DFT results

The initial uptake of dicarbonyl(cyclopentadienyl)(ethyl)ruthenium after the inhibitor (dimethylamino)trimethylsilane (100 Pa; a full layer wherever it stays) on clean Ru(0001) surface versus an a-SiO2 surface with 4.1 OH groups per nm² (under 10 Pa of precursor) was studied in transition-state theory on r2SCAN+rVV10 (no better than guessing on published processes) (remark: this method missed its lab check on sticking probabilities; first steps on ideal surfaces, not a film's selectivity; one patch of a glass that a learned potential made; the slab has a lower form; this approach missed its lab check on selectivity; uptake on Ru(0001) is rough; uptake on SiO2 may be too high), where its log10[uptake rate on Ru(0001) / uptake rate on SiO2] at 150 °C equals 30.7 and its log10[uptake rate on Ru(0001) / uptake rate on SiO2] at 250 °C equals 24.8.